DFT results

Sr4SiN4 (P-1, triclinic)
functional: r²SCAN
calculated density: 4.63 g/cm³
E_hull (compound itself excluded from the hull): 44 meV/atom
E_coh per atom: 4.46 eV/atom

V2O5 (Pnma, orthorhombic), H in an interstitial position
functional: the study of a defect in HSE06 (with r²SCAN+rVV10's lattice and size correction)
deepest defect energy level above the VBM or below the CBM, whichever is closer (DFT-HSE06): 1.13 eV
HSE06 donor ionisation energy of interstitial hydrogen (level below EC): 1.13 eV
HSE06 formation energy of H_i⁺ at the VBM (H2 gas reference): -3.05 eV

NaSrMnH6 (F-43m, cubic)
functional: HSE
calculated smallest direct band-gap energy Eg,dir: 2.75 eV

SrP2 (P21/c, monoclinic)
functional: r²SCAN
calculated density: 3.39 g/cm³
E_hull (compound itself excluded from the hull): -1 meV/atom
E_coh per atom: 3.82 eV/atom

shortite Na2Ca2(CO3)3(010) surface
functional: r²SCAN+rVV10
remark: a learned potential puts a cut that couldn't be used 0.09 J/m² lower
E_vac − E_CBM (semilocal DFT): 0.23 eV
semilocal IP: 5.55 eV

V2Cu(103) surface (Immm, orthorhombic)
functional: r²SCAN
surface energy γ: 2.13 J m⁻²

Na2LiAlP2 (Ibam)
functional: r²SCAN+rVV10
net magnetization: 0.00 Bohr magnetons per atom

alpha-Gd2Mo3O12
functional: r²SCAN+U
surface V_O formation energy: 3.53 eV

tetradymite (Bi2Te2S) (R-3m, rhombohedral), (0001) surface
functional: r²SCAN+D4
ionisation energy: 5.50 eV

NaPO3 (P-1)
functional: r²SCAN0
calculated smallest direct band-gap energy Eg,dir: 8.49 eV
calculated density: 2.71 g/cm³
E_hull (compound itself excluded from the hull): 12 meV/atom
observed: NaPO3 (Pnma): density 2.49 g/cm³ (anhydrous)

NbMoB (Cmcm, orthorhombic)
functional: r²SCAN
mean atomic volume: 12.9 Å3/atom

CaGa2S4 (Imma, orthorhombic)
functional: r²SCAN
calculated density: 3.47 g/cm³
E_hull (compound itself excluded from the hull): 229 meV/atom
E_coh per atom: 3.87 eV/atom

Y3Mg2Pd3(041) surface (Cmcm, orthorhombic)
functional: r²SCAN
surface energy γ: 1.11 J m⁻²

Rh3Ge7 (Im-3m, cubic)
functional: r²SCAN
calculated density: 8.30 g/cm³
E_hull (compound itself excluded from the hull): 75 meV/atom
E_coh per atom: 4.60 eV/atom
electronic DOS g(EF): 0.24 per eV per atom

Ga4GeC4(0001) surface (P63mc, hexagonal)
functional: r²SCAN
surface energy γ: 0.47 J m⁻²

Ce2O2Te (I4/mmm)
functional: r²SCAN
formation energy: -3.21 eV/atom

Cu3AsSe4(102) surface (I-42m, tetragonal)
functional: RPBE
remark: on (102), next to As and Se
RPBE energy barrier for dissociative chemisorption of O2(g): 1.07 eV
final-state energy EFS for O2 dissociation (adjacent fragments, RPBE): -1.21 eV

DyZnAl (P63/mmc, hexagonal)
functional: r²SCAN
formation energy: -0.51 eV/atom

ordered Mg0.5Zn0.5O (P3m1, trigonal), N replacing O
functional: r²SCAN, against HSE06's band edges
donor ionization energy: 2.64 eV
acceptor ionization energy: 2.07 eV
deepest defect transition level, from the nearer of the VBM and CBM: 1.47 eV

NbGa26As27 (F-43m, cubic)
functional: r²SCAN
mean atomic volume: 22.9 Å3/atom

Ca2Au3Ga5(130) surface (Ibam, orthorhombic)
functional: r²SCAN
surface energy γ: 0.91 J m⁻²

VCrB4(11-24) surface (P6/mmm, hexagonal)
functional: r²SCAN
workfunction: 4.92 eV

InSiTe3 (P-31m, trigonal)
functional: r²SCAN+rVV10
modulus of rigidity: 16 GPa
modulus of elasticity: 40 GPa

Zr3Ge2 (P4/mbm, tetragonal)
functional: r²SCAN
mean atomic volume: 19.5 Å3/atom